DFT results

Pd4Au3 in C2/m | r2SCAN | Fermi-level density of states g(EF) in the presence of SOC 0.77 per eV per atom
tetragonal V₈Os in I4/mmm, tetragonal | r2SCAN | Fermi-level density of states g(EF) in the presence of SOC 1.24 per eV per atom | cohesive energy with SOC 5.18 eV/atom
hexagonal Ti₄CuSnC₂ in P-6m2, hexagonal | r2SCAN | Fermi-level density of states g(EF) in the presence of SOC 0.58 per eV per atom
tetragonal BaIrSnGe₂ in I4mm, tetragonal | r2SCAN | Fermi-level density of states g(EF) in the presence of SOC 0.34 per eV per atom
tetragonal ZrAu in P4/mmm, tetragonal | r2SCAN | Fermi-level density of states g(EF) in the presence of SOC 0.84 per eV per atom
tetragonal Ti₂CrAu in P4/mmm, tetragonal | r2SCAN | Fermi-level density of states g(EF) in the presence of SOC 0.75 per eV per atom
Sr2Pt3AgIn4 in P-4m2 | r2SCAN | Fermi-level density of states g(EF) in the presence of SOC 0.49 per eV per atom
hexagonal CaPt₃Ge₂ in P6/mmm, hexagonal | r2SCAN | Fermi-level density of states g(EF) in the presence of SOC 0.60 per eV per atom
monoclinic La₂IrSi₂ in C2/m, monoclinic | r2SCAN | Fermi-level density of states g(EF) in the presence of SOC 0.73 per eV per atom | cohesive energy with SOC 5.61 eV/atom
tetragonal HfGa₂ in I4₁/amd, tetragonal | r2SCAN | Fermi-level density of states g(EF) in the presence of SOC 0.30 per eV per atom
hexagonal SrPd₆Sn₄ in P-6m2, hexagonal | r2SCAN | Fermi-level density of states g(EF) in the presence of SOC 0.36 per eV per atom
monoclinic Ca₃Pt₃Ga₈ in C2/m, monoclinic | r2SCAN | Fermi-level density of states g(EF) in the presence of SOC 0.32 per eV per atom